First-principles data

When the reaction Mo(CO)6 → Mo(CO)5* + CO on bare amorphous HfO2 substrate (1.19 nm² cell, gas at 10 Pa) is calculated with transition-state theory on optB88-vdW//r²SCAN+rVV10 (remark: r2SCAN+rVV10 missed its lab check on sticking probabilities; one patch of a glass that a learned potential made), the Arrhenius activation energy for reaction from the adsorbed state (250 °C) is 0.88 eV, the log10 of the first-order rate constant for reaction of the adsorbed species, in s⁻¹, at 250 °C is 4.1, the log10 of the backward rate constant (s⁻¹) at 250 °C is 6.4 and the base-10 logarithm of the reactive sticking coefficient, 250 °C is -4.1.
We ran transition-state theory on r²SCAN+rVV10 on the reaction O-H* + Ru(tmm)(CO)3 → O-Ru(CO)3(tmm·H)* (Ru(tmm)(CO)3 = tricarbonyl(trimethylenemethane)ruthenium) at a full inhibitor layer of (dimethylamino)trimethylsilane (bound by SiMe3(NMe2) + H* → SiC3H9* + C2H7N; 2.5 per nm²) on α-cristobalite SiO2(101) with 4.9 single silanols per nm² (1.63 nm² cell, gas at 10 Pa) (remark: not checked against measurements; from a constrained structure, not a true saddle; with estimated vibrations) and found that its Arrhenius activation energy for reaction from the adsorbed state (250 °C) is 2.09 eV, its log10 of the prefactor of the reaction from the adsorbed state in s⁻¹ at 250 °C is 12.4, its log10 of the first-order rate constant for reaction of the adsorbed species, in s⁻¹, at 250 °C is -7.7, its log10 of the backward rate constant (s⁻¹) at 250 °C is 5.0 and its log10 of the gross forward rate per site in s⁻¹ at 250 °C, not corrected for the reverse reaction is -17.6.
When the reaction Ru(tmm)(CO)3 → Ru(tmm)(CO)2* + CO* (Ru(tmm)(CO)3 = tricarbonyl(trimethylenemethane)ruthenium) at a full inhibitor layer of HCOOH (bound by HCOOH → CHO2* + ½ H2; 6.7 per nm²), less one molecule per cell, on bare Cu(111) (1.48 nm² cell) is calculated with rev-vdW-DF2//r²SCAN+rVV10 (remark: not checked against measurements; from a constrained structure, not a true saddle; the inhibitors move aside, over an unknown barrier; the top may be a constrained point on the way into the layer), the transition-state energy relative to the separated reactants is 0.85 eV, the reaction barrier from the adsorbed state is 1.49 eV and the change in transition-state energy on inhibition, inhibited minus uninhibited, most favourable site on each surface is 0.90 eV.
We ran transition-state theory on rev-vdW-DF2//r²SCAN+rVV10 on the reaction [C3H3N2]* + Ru(tmm)(CO)3 → [C3H3N2]Ru(tmm)(CO)2* + CO (Ru(tmm)(CO)3 = tricarbonyl(trimethylenemethane)ruthenium) at a full inhibitor layer of imidazole (bound by imidazole → C3H3N2* + ½ H2; 3.9 per nm²) on bare TiN(100) (1.78 nm² cell, gas at 10 Pa) (remark: not checked against measurements; a higher saddle may lie on the way; from a constrained structure, not a true saddle; its electronic state is in doubt; other bonds change too; the top may be a constrained point on the way into the layer; with estimated vibrations) and found that its log10 of the backward rate constant (s⁻¹) at 250 °C is 5.6 and its base-10 logarithm of the reactive sticking coefficient, 250 °C is -15.6.
When bis(ethylcyclopentadienyl)ruthenium adsorbed on a full inhibitor layer of (dimethylamino)dimethyl(3,3,3-trifluoropropyl)silane (bound by SiMe2(C2H4CF3)(NMe2) → SiC7H15NF3* + ½ H2; 1.9 per nm²), less one molecule per cell, on clean Ru(0001) (1.57 nm² cell) is calculated with optB88-vdW//r²SCAN+rVV10 (remark: not checked against measurements), the molecular adsorption energy (negative if bound) is -1.58 eV.
We ran transition-state theory on rev-vdW-DF2//r²SCAN+rVV10 on the reaction Al(iBu)3 → Al(iBu)2* + iBu* (Al(iBu)3 = triisobutylaluminium) at a full inhibitor layer of (dimethylamino)trimethylsilane (bound by SiMe3(NMe2) → SiC5H14N* + ½ H2; 2.0 per nm²) on bare W(110) (1.48 nm² cell, gas at 10 Pa) (remark: not checked against measurements; from a constrained structure, not a true saddle; the inhibitors move aside, over an unknown barrier; with estimated vibrations) and found that its log10 of the first-order rate constant for reaction of the adsorbed species, in s⁻¹, at 250 °C is -3.5.
We ran transition-state theory on rev-vdW-DF2//r²SCAN+rVV10 on HfCl4 adsorbed on a full inhibitor layer of (3-aminopropyl)triethoxysilane (bound by APTES → SiC9H22NO3* + H*; 1.7 per nm²) on a-Si3N4 slab terminated by NH2 (4.3 nm⁻²) and NH (4.3 nm⁻²) (1.16 nm² cell) (remark: not checked against measurements; one patch of a glass that a learned potential made; the reference layer relaxed to a lower form; the slab has a lower form; with estimated vibrations) and found that its Arrhenius E_des for intact molecular desorption at 250 °C is 1.62 eV, its common logarithm of k_des in s⁻¹ for the molecularly adsorbed species leaving intact at 150 °C is -2.1, its common logarithm of k_des in s⁻¹ for the molecularly adsorbed species leaving intact at 250 °C is 1.6 and its common logarithm of k_des in s⁻¹ for the molecularly adsorbed species leaving intact at 350 °C is 4.1.
When the reaction [C4H9S]* + MoF6 → F* + [C4H9S]MoF5* at a full inhibitor layer of butanethiol (bound by BuSH → C4H9S* + ½ H2; 5.9 per nm²) on clean Mo(110) (1.54 nm² cell) is calculated with r²SCAN+rVV10 (remark: not checked against measurements), the ΔE, separated reactants → adsorbed products is -1.59 eV and the reaction energy between isolated reactants and isolated products is 2.26 eV.